DFT results

reaction Mo((CH3)3CN)2(N(CH3)2)2* → Mo(CH3C(CH2)(CH3)N)((CH3)3CN)(N(CH3)2)2* + H* on Si-terminated tetragonal MoSi2(112) precovered with 3.6 I per nm², in-plane cell area 1.65 nm² / optB88-vdW//rev-vdW-DF2 (remark: the same calculation in rev-vdW-DF2 missed its lab check on clean surfaces' barriers; the barrier may be too high, as the path starts above the reactants' lowest state; it binds differently on the clean surface) / change in transition-state energy from the clean surface, with both energies relative to the gas: 0.49 eV
HfO2 layer on the (001) surface of silicon, Si atom (bonded to 1 O at 1.72 Å and 2 Si at 2.40 to 2.42 Å; 2.1 Å from the defect's centre; 0.3 Å into the Si from the interface) at an O vacancy with added 2 H (charge +2; 1.4 Å into the amorphous HfO2 from the interface) in a stack / PBEsol ΔSCF on HSE06 geometries (remark: atoms' shifts narrowly missed their lab check; one small model of the interface; the passivant doesn't stay bonded at the defect; the frozen core made Si's shifts 12% too large in test molecules) / ΔE_B(Si 2p) relative to the same atom in the defect-free system: -0.49 eV / initial-state Si 2p binding energy shift relative to the same atom in the defect-free structure: -0.04 eV / screening part of the defect-induced Si 2p core-level shift (same atom, with vs. without the defect): -0.45 eV